## TaPtSe4 [P-3m1], Fe substituting for Pt, 1 in 4
rev-vdW-DF2 results
substitution energy: 0.24 eV